Calculated properties

With r2SCAN, we obtain for LiCaGaF$_{6}$ (P312, no. 149) a calculated E$_{g}$^dir of 7.783 eV.
With HSE12, we obtain for a (0 1 0)-oriented Mg$_{2}$HgS$_{3}$ surface (Fdd2, no. 43) (film thickness 12.1 Å) a calculated E$_{g}$^dir of 3.415 eV.
With r2SCAN, we obtain for Cd$_{5}$S$_{2}$Te$_{3}$ (Imm2, no. 44) a calculated E$_{g}$^dir of 0.795 eV.
Calculations on In$_{2}$GaAl$_{2}$As$_{5}$ (C2, no. 5) with r2SCAN-L yield a calculated E$_{g}$^dir of 1.025 eV.